Computed values

Compound & System & Method & h_C above the clean-surface top atomic plane [Å] & Nearest-neighbor C–Si distance [Å] & Bader charge of the carbon atom [e] \\
\hline
carbon atom adsorbed on the Si termination of NbSi$_{2}$(10$\bar{1}$2) & lowest-energy site at a coverage of 1.0 C/nm² & rev-vdW-DF2 & -0.50 & 1.86 & -2.23 \\